Computed values

Compound, Case, Method, Remark, Result
Si(110) with a single hydrogen atom chemisorbed on each first-layer silicon atom, "etch step (*Si)SiH3 + H(g) → *Si• + SiH4(g) (H• breaking the last Si-Si back bond; once the site has reacted with 2 H2), 1.25 nm² cell", r2SCAN+rVV10, may include the relief of strain in an etched pit, "Δμ per cell along the outward normal (final minus initial surface, any gaseous product removed) 0.02 e Å"
NO adsorbed on the Si-terminated CoSi2(111) surface precovered with 16.1 Si atoms/nm², 1.12 nm² cell, rev-vdW-DF2, -, net QTAIM charge on the adsorbate -2.30 e; adsorption-induced work function shift Δφ 0.04 eV; highest adsorbate normal-mode frequency (harmonic approximation) 806 cm⁻¹
gas-phase dissociative electron attachment e⁻ + LaCp2 → LaCp⁻ + Cp, -, r2SCAN-D4//ωB97X-D3(BJ), not checked against measurements, minimum energy thermochemically required for the reaction at 0 K 3.44 eV
cleavage of the Nb(OH)2–O bond in gas-phase NbO(OH)2, -, B2GP-PLYP-D3(BJ)//ωB97X-D3(BJ), not checked against measurements, ΔE_diss(0 K) 7.41 eV
CO on the clean wurtzite ZnO(10-10) surface, "coverage 0.75 per nm², intact", r2SCAN+rVV10, -, adsorbate binding energy Eb (more negative = stronger binding) -0.67 eV
"AlCl3/a-Al2O3, clean amorphous surface", "coverage 0.90 per nm², intact", r2SCAN+rVV10, "not checked against measurements; partly dissociated, with a bond stretched by over 18%; one small patch, and a learned potential made the glass; a bond of the surface opens", adsorption energy referenced to half a gas-phase Al2Cl6 molecule -2.82 eV
non-crystalline GeS2, "one Ar atom, at one cell's lowest site, centred 3.77 Å from the nearest atom of the undisturbed glass, closest contact Ar to S 3.76 Å, at rest", r2SCAN+rVV10, a learned potential made the glass, highest harmonic normal-mode frequency of the gas species with the glass network fixed 40 cm⁻¹; 2nd highest harmonic frequency from the guest-only partial Hessian 40 cm⁻¹; 3rd highest guest harmonic frequency in the frozen-host approximation 30 cm⁻¹
MoF5 + Cl⁻ channel of DEA to gaseous MoF5Cl, -, PBE0-D3(BJ)//ωB97X-D3(BJ), not checked against measurements, minimum energy thermochemically required for the reaction at 0 K -1.49 eV
amorphous In2O3 (a-In2O3), "O atom (bonded to 4 In; 3.48 Å from the defect) at an O vacancy holding one H (charge +1; as H on metal; the missing O was bonded to 4 In; nearest metals In at 2.0 Å, In at 2.1 Å, In at 2.4 Å, In at 2.4 Å and In at 3.7 Å)", DFT-r2SCAN, such values missed their lab check; a learned potential made the glass, ¹⁷O quadrupolar coupling constant C_Q 3.11 MHz; quadrupolar asymmetry 0.84
gas-phase dissociative electron attachment e⁻ + 4-MeC6H4NH2 → C6H6N (SMILES Nc1cc[c]cc1) + CH3⁻, parent molecule: 4-methylaniline, ωB97M-V//ωB97X-D3(BJ), not checked against measurements, minimum energy thermochemically required for the reaction at 0 K 4.43 eV
gas-phase dissociation SnEt2Cl → SnEt2 + Cl, -, B2GP-PLYP-D3(BJ)//ωB97X-D3(BJ), not checked against measurements, ΔE_diss(0 K) 3.03 eV
α-cristobalite SiO2(101) surface with 4.9 single silanol groups per nm², "N atom (in H2MgN; bonded to 2 H and Mg) of the adsorbed product of the step O-Mg(C5H5)* + NH3 → O-Mg(NH2)* + CpH (earlier: MgCp2 binds at O-H and loses Cp as CpH), coverage 0.61 per nm²", PBEsol ΔSCF on r2SCAN+rVV10 geometries, "its lab check passed, but had no case like this; the product may have lower forms", N 1s XPS peak position on a binding-energy scale zeroed at the adsorbate-free surface's vacuum level and calibrated with one measured line 402.44 eV